Calculated properties

With r2SCAN, we obtain for a (110) slab of Sr2PdAs2 in Immm an ionisation energy of 2.62 eV.

With r2SCAN, we obtain for Cu2Al in P-62m an atomic volume of 12.4 Å^3/atom.